Calculated properties

[RPBE] bcc W Σ3[11̄0](110)/(114) ATGB (remark: the same calculation in r2SCAN missed its lab check): grain boundary energy = 1.896 J m-2
[PBEsol] the asymmetric 52.2° grain boundary (5 -11 3)/(-5 -9 7) (Σ31) in CsCl-type NiAl (remark: not checked against measurements; may depend on the cell's size): grain boundary energy = 1.19 J m-2
[RPBE] (223) symmetrical tilt grain boundary with a Σ17 misorientation about [11̄0] in face-centred cubic copper (remark: the same calculation in r2SCAN missed its lab check; may depend on the cell's size): grain boundary energy = 0.567 J m-2
[PBEsol] the Σ11 (332)[1-10] symmetric tilt grain boundary in rock-salt MgO (remark: not checked against measurements): grain boundary energy = 2.158 J m-2
[r²SCAN] the Σ53 (6-41)[11-2] symmetric tilt grain boundary in CsCl-type IrAl (remark: not checked against measurements): grain boundary energy = 1.624 J m-2, ΔV/A = 0.51 Å
[HSE06] the Σ27 (115)[1-10] symmetric tilt grain boundary in diamond-cubic C (remark: not checked against measurements; a lower structure may exist): grain boundary energy = 2.741 J m-2
[PBEsol] asymmetric Σ11 CSL [11̄0] tilt boundary joining the (441) and (2̄2̄5) planes of two fcc aluminum grains (remark: the same calculation in r2SCAN missed its lab check; a lower structure may exist): grain boundary energy = 0.454 J m-2
[PBEsol] the Σ15 (5-12)[11-2] symmetric tilt grain boundary in fcc Rh (remark: the same calculation in r2SCAN missed its lab check): grain boundary energy = 1.694 J m-2
[RPBE] (032) twin boundary in C54 TiSi₂, a < b < c (remark: not checked against measurements): grain boundary energy = 1.105 J m-2
[RPBE] (112̄2)/(112̄2) symmetric tilt interface with common [11̄00] axis between two grains of hcp Ti (remark: the same calculation in r2SCAN missed its lab check; may depend on the cell's size; the boundary is a wide layer; sensitive to the k-points): grain boundary energy = 0.202 J m-2
[r²SCAN] the Σ19 (116)[1-10] symmetric tilt grain boundary in bcc Ta (remark: this method missed its lab check): grain boundary energy = 1.442 J m-2, ΔV/A = 0.07 Å
[RPBE] Σ5 (001) twist grain boundary in rock-salt TaC (remark: not checked against measurements): grain boundary energy = 2.096 J m-2
[r²SCAN] asymmetric 48.9° grain boundary (1 -4 0)/(-10 -2 7) (Σ51) in bcc Mo (remark: not checked against measurements): grain boundary energy = 2.24 J m-2
[HSE06] Σ83 (119)[1-10] symmetric tilt grain boundary in diamond-cubic Ge (remark: not checked against measurements; a lower structure may exist; may depend on the cell's size): grain boundary energy = 0.467 J m-2
[r²SCAN] asymmetric 33.6° grain boundary (-2 -13 5)/(-3 -3 2) (Σ33) in CsCl-type ScAl (remark: not checked against measurements; a lower structure may exist; may depend on the cell's size): grain boundary energy = 0.68 J m-2
[PBEsol] Σ11 (113)[1-10] symmetric tilt grain boundary in CsCl-type RuAl (remark: not checked against measurements): grain boundary energy = 1.706 J m-2